HSE gives Mo2PtCo (space group Pmm2) a DOS within ~0.2 eV of EF of 0.451 states/eV per atom, a Fermi-surface average of vF of 6.144 10⁵ m/s, an arithmetic mean of the Voigt and Reuss shear moduli of 159.2 GPa, a Young's modulus (Voigt–Reuss–Hill average) of 405.6 GPa, a Poisson's ratio from the Hill-averaged bulk and shear moduli of 0.274 and a longitudinal acoustic velocity (polycrystalline average) of 6.171 km s⁻¹.
LDA+U predicts that Bi2 Co1 O6 (space group P-31m) (ε = +2.4% along [0001], all other strain components zero) has a DOS within ~0.2 eV of EF of 0.189 states/eV per atom, a degree of spin polarisation around EF of -94.08 % and a largest single-site spin moment (m_max) of 2.671 Bohr magnetons.
MS-B86bl gives ZrNi2P2 (space group I4/mmm) (-1% biaxial strain in the (100) plane) a DOS within ~0.2 eV of EF of 0.301 states/eV per atom, an energy relative to the unstrained structure of 2.933 meV atom⁻¹ and a half-trace of the in-plane stress tensor (compression negative) of -3.791 GPa.
r²SCAN gives CaNiAu (space group Imma) a DOS within ~0.2 eV of EF of 0.454 states/eV per atom, an orientationally averaged unscreened plasma frequency of 3.424 eV and a directionally averaged resistivity–mean free path product of 20.54 10⁻¹⁶ Ω m².
GGA-PBEsol predicts that ordered Ti0.75Zr0.25 (space group P-6m2) (in the Sc3Zr lattice) has a DOS within ~0.2 eV of EF of 1.518 states/eV per atom, a Fermi-surface average of vF of 1.969 10⁵ m/s, an orientationally averaged unscreened plasma frequency of 2.840 eV, a free-carrier plasma energy in the ab plane of 3.159 eV, an intraband plasma energy for polarisation parallel to the c axis of 2.059 eV and a directionally averaged resistivity–mean free path product of 16.25 10⁻¹⁶ Ω m².
r²SCAN gives Cu2SnTe3 (space group Imm2) (+1% biaxial strain in the (010) plane) a DOS within ~0.2 eV of EF of 0.105 states/eV per atom, an energy relative to the unstrained structure of 1.747 meV atom⁻¹ and a half-trace of the in-plane stress tensor (compression negative) of 0.958 GPa.
HSE predicts that Mg1 O6 Sr1 W1 Y1 (space group Cm) (in the CaMgYWO6 lattice) has a DOS within ~0.2 eV of EF of 0.237 states/eV per atom.
r²SCAN gives Al1 Mo1 Nb1 (space group Imma) a DOS within ~0.2 eV of EF of 0.672 states/eV per atom, an orientationally averaged unscreened plasma frequency of 3.494 eV and a directionally averaged resistivity–mean free path product of 15.59 10⁻¹⁶ Ω m².
optB86b-vdW predicts that ZrNbAl4 (space group F-43m) has a DOS within ~0.2 eV of EF of 0.385 states/eV per atom, an arithmetic mean of the Voigt and Reuss shear moduli of 93.33 GPa, a Young's modulus (Voigt–Reuss–Hill average) of 225.9 GPa, an elastic stiffness c11 of 262.3 GPa, an elastic stiffness c12 of 63.73 GPa and an elastic stiffness c44 of 89.57 GPa.
HSE12 gives Pd2CuAl4 (space group P4/mmm) a DOS within ~0.2 eV of EF of 0.250 states/eV per atom.
r²SCAN gives Si6 Ti2 W1 (space group C222) a DOS within ~0.2 eV of EF of 0.260 states/eV per atom.
HSE gives SrAu2Si2 (space group I4/mmm) a DOS within ~0.2 eV of EF of 0.258 states/eV per atom.
HSE gives Co1 Ru1 Ta1 (space group P63/mmc) (9 GPa) a DOS within ~0.2 eV of EF of 0.368 states/eV per atom.
r²SCAN predicts that Ag4 Sb2 Sr1 (space group R-3m) (ε = +3% along [11-20], all other strain components zero) has a DOS within ~0.2 eV of EF of 0.110 states/eV per atom, an energy relative to the unstrained structure of 6.844 meV atom⁻¹ and a uniaxial stress (tension positive) of 2.998 GPa.
TM gives Mo1 Pt1 Ti2 (space group Fm-3m) a DOS within ~0.2 eV of EF of 0.397 states/eV per atom and a Fermi-surface average of vF of 3.306 10⁵ m/s.
HSE gives Mn1 Pt1 (space group R-3m) (remark: not the ground state; doubtful) a DOS within ~0.2 eV of EF of 0.862 states/eV per atom and a Fermi-surface average of vF of 4.707 10⁵ m/s.
LDA gives HfPtAl (space group P63/mmc) a DOS within ~0.2 eV of EF of 0.769 states/eV per atom.
vdW-DF3-opt2 gives La2AuZn (space group Pm) a DOS within ~0.2 eV of EF of 1.087 states/eV per atom and a Fermi-surface average of vF of 2.437 10⁵ m/s.
optPBE-vdW predicts that Cu2 Hg1 Pb1 Se4 (space group I-42m) has a DOS within ~0.2 eV of EF of 0.372 states/eV per atom.
r²SCAN gives Hf3 Se2 (space group I4/mmm) (ε_[110] = +1%, uniaxial) a DOS within ~0.2 eV of EF of 0.296 states/eV per atom.
GGA-PBEsol gives D022 tantalum trialuminide (biaxial ε∥ = +1%, (001) plane) a DOS within ~0.2 eV of EF of 0.172 states/eV per atom, a Fermi-surface average of vF of 3.186 10⁵ m/s, an energy relative to the unstrained structure of 3.184 meV atom⁻¹ and a half-trace of the in-plane stress tensor (compression negative) of 3.214 GPa.
LDA predicts that beryllium antimonide (Be3Sb2) (space group P-3m1) has a DOS within ~0.2 eV of EF of 0.200 states/eV per atom.
HSE gives Hf1 Nb2 (space group Cmcm) (in the TiNb2 lattice) a DOS within ~0.2 eV of EF of 0.826 states/eV per atom.
LDA predicts that B2 TiCo (space group Pm-3m) (+3% biaxial strain in the (110) plane) has a DOS within ~0.2 eV of EF of 1.340 states/eV per atom, a Fermi-surface average of vF of 3.141 10⁵ m/s and a largest single-site spin moment (m_max) of 0.000 Bohr magnetons.
GGA-PBEsol gives Mo1 Zr5 (space group C2/m) (biaxial ε∥ = +2.4%, (001) plane) a DOS within ~0.2 eV of EF of 1.367 states/eV per atom, an energy relative to the unstrained structure of 11.91 meV atom⁻¹ and a half-trace of the in-plane stress tensor (compression negative) of 3.573 GPa.
LDA predicts that La1 N2 Ni2 Sr1 (space group P-4m2) has a DOS within ~0.2 eV of EF of 0.587 states/eV per atom and a largest single-site spin moment (m_max) of 0.000 Bohr magnetons.
r²SCAN gives scandium monoselenide (ScSe) (space group P63/mmc) a DOS within ~0.2 eV of EF of 0.472 states/eV per atom.
BEEF-vdW predicts that Y2ZrN3 (space group I4/mmm) has a DOS within ~0.2 eV of EF of 0.195 states/eV per atom.
LDA (VWN) predicts that Al4 Ta1 (space group I4/m) has a DOS within ~0.2 eV of EF of 0.566 states/eV per atom.
LDA gives LaZrCo2Ge2 (space group P-3m1) a DOS within ~0.2 eV of EF of 0.657 states/eV per atom.
r²SCAN gives Co2 Ni1 Ta1 (space group P4/mmm) a DOS within ~0.2 eV of EF of 0.286 states/eV per atom, a Fermi-surface average of vF of 3.572 10⁵ m/s, a degree of spin polarisation around EF of -84.92 % and a largest single-site spin moment (m_max) of 0.614 Bohr magnetons.
PBEsol+SOC gives Co4Al3Ge (space group P4/mmm) a DOS within ~0.2 eV of EF of 0.537 states/eV per atom, a largest single-site spin moment (m_max) of 0.517 Bohr magnetons and a maximum on-site orbital magnetic moment (absolute value) of 0.019 Bohr magnetons.